First-principles data

When GaHfTa2N2 (P63/mmc) is calculated with DFT-r2SCAN, the optical dielectric constant (real part, 633 nm) is 8.3 and the imaginary part of the dielectric constant at a wavelength of 633 nm is 31.